{"compound": "trigonal Al2Mg2S3Te2", "space_group": "P-3m1", "system": "-2.4% biaxial strain in (0001), no Poisson relaxation", "method": "LDA (VWN)", "calculated Eg (direct) [eV]": 2.680}
{"compound": "monoclinic HgPbTeSe", "space_group": "Cm", "method": "B1WC", "calculated Eg (direct) [eV]": 1.744}
{"compound": "orthorhombic Al6NP5", "space_group": "Pmm2", "method": "HSE06", "calculated Eg (direct) [eV]": 1.256}
{"compound": "monoclinic InNaK2I4", "space_group": "P2/m", "system": "uniaxial strain ε = -0.75% along [010]", "method": "PBEsol", "calculated Eg (direct) [eV]": 2.705}
{"compound": "AlNH2", "space_group": "Cm", "system": "on the lattice of GaNH2", "method": "HSE06+D3(BJ)", "calculated Eg (direct) [eV]": 5.659}
{"compound": "tetragonal ordered Ag2AuTa0.5Nb0.5S4", "space_group": "P-4m2", "system": "-3% biaxial strain in (001), no Poisson relaxation", "method": "HSE06", "calculated Eg (direct) [eV]": 2.492, "energy relative to the unstrained structure [meV/atom]": 9.952, "⟨σ∥⟩ (tension positive) [GPa]": -2.038}
{"compound": "hexagonal lanthana", "system": "+2% [1-100] uniaxial strain, lateral dimensions fixed", "method": "DD-RSH-CAM", "calculated Eg (direct) [eV]": 6.475, "observed": "La2O3 (C-form, Ia-3): optical gap 5.6 eV (film, onset of strong absorption, UV absorption edge)"}
{"compound": "GaAl2As3", "space_group": "C2221", "system": "on the lattice of GaAl2P3", "method": "DD-r2SCANH+SOC", "calculated Eg (direct) [eV]": 2.021}
{"compound": "Hf2TiS5Se", "space_group": "Cm", "system": "+1.5% uniaxial strain along [100]", "method": "HSE06+D3(BJ)", "calculated Eg (direct) [eV]": 1.111, "energy relative to the unstrained structure [meV/atom]": 0.620, "σ_uniaxial (tensile > 0) [GPa]": 0.612}
{"compound": "Ca2BN2H", "space_group": "R-3m", "method": "HSE06", "calculated Eg (direct) [eV]": 4.230}
{"compound": "cubic lithia", "space_group": "Fm-3m", "system": "-4.5% biaxial strain in (110), no Poisson relaxation", "method": "HSE06", "calculated Eg (direct) [eV]": 7.816}
{"compound": "tetragonal Li2NaBrI2", "space_group": "I4/mmm", "system": "under an applied pressure of 1 GPa", "method": "DD-r2SCANH", "calculated Eg (direct) [eV]": 6.626}